First-principles data

At the kinetic Monte Carlo on BEEF-vdW (VASP) level, O/Rh(1 ML)/Ru(0001) (30 L O2 dosed at 400 K) shows an oxygen coverage of 0.34 ML.
According to PET-MAD (a learned potential), the oxygen adlayer formed by exposing Co(0001) to 30 langmuirs of O2 at 400 K has an adsorption energy of the last O atoms of -2.58 eV and a mean O adsorption energy of -3.50 eV.
According to r2SCAN meta-GGA, Ga-doped a-Ti0.33Si0.67/Si contact sample 4 (dopant on Si site 3, layer 1, coordination: 1 Ti + 3 Si) has a volume added by the dopant of 3.87 Å³, an energy left once the dopant is taken out of 0.00095 eV and a volume change left once the dopant is taken out, in size of 0.22 Å³.
At the LDA (SIESTA, unrelaxed, minimal basis) level, a Σ17(530) boundary in molybdenum whose interstice 3 is occupied by oxygen shows a specific resistance of 0.6165 fΩ m².